| formula | symmetry | theory | volume [Å³ per atom] |
|---|---|---|---|
| RbAgSnBr$_4$ | P2$_1$/m | r2SCAN+rVV10 | 32 |
| AgBi$_2$SbS$_6$ | R3 | r2SCAN+rVV10 | 24 |